Simulation summary

- Ta₂TiMoP₄ (Pmm2): MACE-MPA-0 (machine-learned potential) incompressibility 179 GPa
- La₂Pd₂Ge (Immm): r2SCAN DOS within ~0.2 eV of E_F 0.310 states/eV per atom, product of resistivity and electron mean free path, averaged over directions 38.88 10⁻¹⁶ Ω m²
- TaRhAu2 (P4/mmm): r2SCAN volume per atom 16.4 Å³ per atom
- α-tantalum hemicarbide (P-3m1), -0.8% biaxial strain in the (11-20) plane: r2SCAN (remark: without LO-TO splitting) top zone-centre optical mode 673 1/cm
- ordered Hg₀.₅Mg₀.₅Se (Pmc2₁): r2SCAN theoretical direct gap E_g,dir 1.138 eV
- MgBeZn₄S₆ (P3m1): PBEsol lowest optical phonon frequency at Γ (imaginary shown as negative) 40.13 1/cm, direction-averaged optical dielectric constant 5.618, isotropic average of the lattice thermal conductivity tensor at 300 K 13.52 W/(m K), κ_L (⊥ c, 300 K) 15.81 W/(m K), mean phonon thermal conductivity κ_ph at 300 K, excluding phonon-isotope scattering 14.32 W/(m K), long-wavelength refractive index n_∞ averaged over polarisation directions 2.370
- HfTiSe₂Te₂ (Pm), +1.5% biaxial strain in the (100) plane: HISS (remark: doubtful) theoretical E_g 0.29 eV
- CaIn₄Bi₂ (C2/m): HSE12 theoretical E_g 0.00 eV
- CuAlSnSe₄ (I-4), +2% biaxial strain in the (001) plane: DD-RSH-CAM theoretical direct gap E_g,dir 2.240 eV
- Ca2AgCuAs2 (P-6m2): SevenNet-0 (machine-learned potential) single-crystal elastic constant C44 20.82 GPa, ν_H 0.339, polycrystalline P-wave velocity 4.183 km/s, transverse acoustic velocity v_T in polycrystalline form 2.063 km/s, θ_D from elastic constants 247.9 K
- TaV2MoO6 (R3): optB88-vdW+U (remark: doubtful: the run may have ended in a false, metastable or unconverged electronic or spin state) magnetic moment 0.48 μB per atom
- Cd5HgSe6 (P31m): r2SCAN theoretical E_g 0.78 eV
- HfZrNiS₄ (Cm), +1% biaxial strain in the (001) plane: r2SCAN lowest optical phonon frequency at Γ (imaginary shown as negative) 94.48 1/cm
- Rb₂LiTlI₄ (P2/m): r2SCAN formation energy per atom -1.47 eV per atom
- ordered PbSi₀.₅Ge₁.₅ (Cm), on the lattice of Sn2SiGe3: r2SCAN average nearest-neighbor distance ⟨d_NN⟩ 2.462 Å, mean distance d_avg of the 4 nearest atoms from the Pb site 2.715 Å
- ordered KCl₀.₂I₀.₈ (Immm): r2SCAN volume per atom 41.9 Å³ per atom